DFT results

Q: What does HSE06 give for ScPd4As2 (space group P42/mnm, tetragonal)?
A: The density of states N(E) averaged over approximately EF ± 0.4 eV is 0.404 states/eV per atom.

Task: estimate the PET-OMat-S (machine-learned potential) result for TiCoNiCu (space group P4mm, tetragonal).
Answer: Voigt–Reuss–Hill shear modulus 51.95 GPa, Young's modulus (Voigt–Reuss–Hill average) 141.2 GPa, elastic stiffness coefficient c11 203.4 GPa, elastic stiffness coefficient c12 186.0 GPa, elastic stiffness coefficient c13 113.2 GPa and elastic stiffness coefficient c33 271.1 GPa

Task: estimate the HISS result for the (001) face of CuCo2As2O8 (space group P-1, triclinic) (18.7 Å slab).
Answer: electron affinity χ 4.97 eV

Task: estimate the HSE06 result for the (110) surface of Y4AgIn (space group P4/mmm) (7.5 Å film).
Answer: density of states N(E) averaged over approximately EF ± 0.2 eV 0.721 states/eV per atom

Q: What does r2SCAN give for the point defect V_Ti⁰ (site 2 of 3) in LiTi3O6 (space group R3, rhombohedral) (periodic cell with 40 atoms)?
A: The total magnetic moment per cell is 0.000 μB and the highest spin magnetic moment among all atomic sites is 0.000 μB.

Q: What does PBEsol give for a (100) thin film of Mg2TaN3 (~10 Å slab cut parallel to {11-20} of the hexagonal parent structure, with Cd occupying the outermost Mg sites)?
A: The IP is 5.17 eV.

Q: What does r2SCAN give for the point defect Ni_Pt in Sr5Pt2Sn (space group Fmmm, orthorhombic) (1/8 substitution)?
A: The lattice constant a is 11.61 Å, the unit-cell parameter b is 11.70 Å, the length of lattice vector c is 15.40 Å, the average nearest-neighbor distance at the doped site is 2.487 Å and the volume change per atom is 0.003 %.

Q: What does r2SCAN give for the point defect O_i⁰ in Sr4RuFe3O12 (space group P4/mmm, tetragonal) (periodic cell with 40 atoms)?
A: The maximum atomic displacement in the host lattice is 0.584 Å.